Computed values

At the r2SCAN+D3(BJ) level, a neutral vacant O site (VO) in LiH₃N₃C₃O₃Cl [R3m, no. 160] (28-atom simulation cell, with respect to the elemental phases) (remark: doubtful: it relaxed to a cell whose proportions differ from the given one's by over 8%) shows an E_f of 4.4 eV.
At the HSE06 level, Cl substituting for I (1-fold site) in AgTl2I3 [R-3] (1 in 18) shows a substitutional energy of -0.4 eV.
According to r2SCAN, Fe4Sb4SeS3 [P1] has a mean atomic volume of 17 Å^3/atom.
At the PET-OMAD-S (machine-learned potential) level, a Rh-on-Ti substitution (RhTi) in titanium nitride (1 out of 16) shows a substitutional energy of 5.8 eV.
According to PBEsol, a neutral vacant Ga site (VGa) (site 1 of 2) in Ga₄Al₃As₇ [C2, no. 5] (28-atom host supercell) (remark: doubtful: the moment doesn't fit the electron count, so bands are partly filled on this k-mesh) has a calculated largest spacing between adjacent energy levels near the Fermi level of 0.838 eV and a calculated highest occupied to lowest unoccupied eigenvalue gap of 0.000 eV.
According to rSCAN, Ru₉Ir₇ [P3m1, no. 156] has a mean density of states in a window of roughly ±0.4 eV centred on EF of 0.888 states/eV per atom.
At the r2SCAN+rVV10 level, the (110) facet of Pd₅Ag₂ [C2/c, no. 15] (film thickness 9.0 Å) shows a surface formation energy of 1.9 J/m².
According to PET-OMAD-S (machine-learned potential), a Cu-on-Au substitution (CuAu) in SrAu₃Ag₂ [P6/mmm, no. 191] (1 out of 18) has a substitutional energy of 0.4 eV.